Computed values

When orthorhombic ZrSnS4 (space group Imma, orthorhombic) is calculated with MACE-MPA-0 (machine-learned potential), the formation energy per atom is -0.92 eV per atom.
When cubic CsKAgAuCl6 (space group F-43m, cubic) is calculated with PET-OMAD-S (machine-learned potential), the formation energy per atom is -1.08 eV per atom.
We ran PW91 on monoclinic Ni3CdGe4S8 (space group Pm, monoclinic) (remark: doubtful: it includes the strain energy of another functional's geometry) and found that its formation energy per atom is -0.26 eV per atom.
We ran PET-OMat-S (machine-learned potential) on tetragonal CeB2C2 (space group P4/mbm, tetragonal) and found that its formation energy per atom is -0.49 eV per atom.
We ran r2SCAN meta-GGA on TaSbO5 (space group I4mm) (remark: doubtful: it includes the strain energy of another functional's geometry) and found that its formation energy per atom is -2.08 eV per atom.
When trigonal MgCd2Zn5Se8 (space group P3m1, trigonal) is calculated with SevenNet-0 (machine-learned potential), the formation energy per atom is -0.75 eV per atom.
When orthorhombic ordered Ge0.5Si0.5O2 (space group Imm2, orthorhombic) is calculated with r2SCAN meta-GGA, the formation energy per atom is -2.35 eV per atom.
When monoclinic Cu2In2SeS3 (space group C2, monoclinic) is calculated with r²SCAN+D3(BJ)-ATM, the formation energy per atom is -0.65 eV per atom.